Simulation summary

1. hexagonal close-packed tin: PET-OMat-S (machine-learned potential) total energy with respect to the diamond structure 44.93 meV per atom